First-principles data

Formula  Space group  Functional  Result
Sr₂YAlTe₅  #36  r2SCAN+rVV10  elastic stiffness C44 14.7 GPa; elastic stiffness C55 31.0 GPa; elastic stiffness C66 20.7 GPa
La₂MnAlO₆  #123  r2SCAN+U  modulus of rigidity 109 GPa; Young modulus 277 GPa; ν 0.27; ρ 6.63 g/cm^3; B 199 GPa; universal anisotropic index 0.18
Na₂UI₆  #148  r2SCAN+rVV10  I quadrupolar coupling magnitude 175 MHz; highest nuclear quadrupole resonance frequency of iodine 52.5 MHz
Y₆BS₅  #12  DFT (r2SCAN)  perceptual lightness L* 59; a* coordinate in CIELAB color space 7; CIE 1976 b* coordinate 14; CIELAB chroma C* 15